{"compound": "rhombohedral PdCoSi4", "space_group": "#166", "method": "r2SCAN meta-GGA", "formation enthalpy [eV per atom]": -0.29}
{"compound": "orthorhombic Y2Nb3VGe4", "space_group": "#21", "method": "PET-OMat-S (machine-learned potential)", "formation enthalpy [eV per atom]": -0.58}
{"compound": "rhombohedral Ca3SiN3", "space_group": "#148", "method": "r2SCAN meta-GGA", "formation enthalpy [eV per atom]": -1.28}
{"compound": "Ti6RuTeSe", "space_group": "P-6", "method": "revTPSS", "remark": "doubtful: it includes the strain energy of another functional's geometry", "formation enthalpy [eV per atom]": -0.58}
{"compound": "NaCa3Ta2O9", "space_group": "P-3m1", "method": "MACE-MPA-0 (machine-learned potential)", "formation enthalpy [eV per atom]": -2.75}
{"compound": "hexagonal Ni4ZnGaN2", "space_group": "#187", "method": "r2SCAN+rVV10", "formation enthalpy [eV per atom]": 0.11}
{"compound": "tetragonal Cr2Ru3Ga", "space_group": "#123", "method": "BEEF-vdW", "remark": "doubtful: it includes the strain energy of another functional's geometry", "formation enthalpy [eV per atom]": -0.02}
{"compound": "orthorhombic Cu4Cd2SiGeS8", "space_group": "#38", "method": "DFT (PBEsol)", "formation enthalpy [eV per atom]": -0.50}